The reaction Mo(CO)6 → Mo(CO)5* + CO at a full inhibitor layer of 1,3-dimethylimidazol-2-ylidene (bound by IMe + H* → C5H9N2*; 0.7 per nm²) on amorphous SiO₂ with 4.1 OH per 100 Å² of surface (10 Pa gas pressure, 1.45 nm² cell) was studied in transition-state theory on r²SCAN+rVV10 (remark: not checked against measurements; an unconfirmed saddle; one patch of a glass that a learned potential made; the slab has a lower form; with estimated vibrations), where its Arrhenius activation energy at 250 °C, relative to the adsorbed state equals 1.10 eV, its log10 of the first-order pre-exponential factor for reaction of the adsorbed species in s⁻¹ at 250 °C equals 12.4, its log10[k(250 °C)/s⁻¹] for the adsorbed precursor state reacting equals 1.8, its log10(k_rev/s⁻¹) at 250 °C equals 5.0 and its log10 of the reaction probability at 250 °C equals -9.4.